With hybrid DFT (HSE06), we obtain for gold at the gallium position in cubic GaAs (charge +1, spin 3/2, about C3v symmetry, nucleus: As with 4 Ga at 2.45 to 2.46 Å, 6.19 Å from the atom with the most spin, mean of 6 alike) (remark: the ground state is unsure; the isotropic part lacks core polarization; in a test radical the isotropic part was over 25% off the all-electron value) a principal ⁷⁵As hyperfine value (smallest in size) of -1.64 MHz, a principal ⁷⁵As hyperfine value (middle in size) of -2.09 MHz and a principal ⁷⁵As hyperfine value (largest in size) of 16.0 MHz.